DFT results

compound, space group, case, method, remark, result
TaFeSb, P63mc, -, DFT-LDA, doubtful: the gap is so narrow that the bands may be crossed or inverted, computed minimum direct energy gap 0.339 eV
monoclinic PtNb2Se6, "C2/m, No. 12", biaxially strained by -0.8% in the (010) plane, GFN1-xTB (tight binding), -, density of states within about 0.2 eV of the Fermi energy 0.435 states/eV per atom
μ-phase Ta6Ni7, -, -, DFT (PBEsol), -, softest optical mode frequency at q = 0 (negative if unstable) 63.49 cm^-1
tetragonal Zr2FeRh, "P4/mmm, No. 123", -, MACE-MPA-0 (machine-learned potential), without LO-TO splitting, ω_max(Γ) 217 cm^-1